Computed values

HSE run on Mg2Zn4SeTe5 in P3m1 finished: volume = 29 Å³/atom
HSE06+BSE run on CsKTeF6 in P312, +3.6% shear strain between [0001] and [11-20] finished: binding energy of the lowest direct exciton = 2.199 eV, energy of the lowest bright exciton = 3.223 eV, onset of strong absorption (10 per μm) = 3.159 eV, reflectance at 589 nm = 5.426 %, refractive index at 589 nm = 1.607
GGA-PBEsol run on GeSi6C in Amm2 finished: formation energy = 0.2 eV/atom
GGA-PBEsol run on BaHfSb2O8 in P-3m1 (remark: without LO-TO splitting) finished: highest zone-center phonon frequency = 926 cm-1
GGA-PBEsol run on FePd4Pt4 in C2/m finished: lowest optical phonon at the zone centre (negative if imaginary) = 77.25 cm⁻¹
SevenNet-l3i5 (machine-learned potential) run on Ti3Ga4 in Immm finished: lowest optical phonon at the zone centre (negative if imaginary) = 42.82 cm⁻¹
r2SCAN+rVV10 run on β-TaNO finished: calculated band gap = 2.3 eV; vs measured: band gap = 2.4 eV (powder, metal-loaded photocatalyst)
HSE run on Tl3SbF6 in R3 finished: mean electron effective mass = 0.93 m_e